HSE06 hybrid DFT predicts that a missing oxygen atom in rutile TiO2 (P42/mnm, #136) (charge +1, spin 1/2, about Cs symmetry, nucleus: Ti with 5 O at 1.75 to 1.98 Å, 2.84 Å from the atom with the most spin) (remark: hardly checked against measurements for such a metal; the defect's images may have set the spin's place; much of the isotropic part may be the PAW potential's error; its structure isn't quite that of the measured centre; the orbital term is left out, and may be large) has a principal value of A(⁴⁷Ti) with the smallest magnitude of -1.34 MHz, a ⁴⁷Ti principal hyperfine coupling constant (intermediate in magnitude) of -1.78 MHz, a largest-magnitude principal value of the ⁴⁷Ti hyperfine tensor of -3.94 MHz and a core spin-polarisation contribution to the ⁴⁷Ti Fermi contact term of 3.57 MHz.